Calculated properties

Task: estimate the PBE+U linear response, Monte Carlo result for the rubidium cobalt fluoride RbCoF₄ in P4/mmm (transition: Néel).
Answer: AFM transition temperature T_N from linear-response J_ij 303 K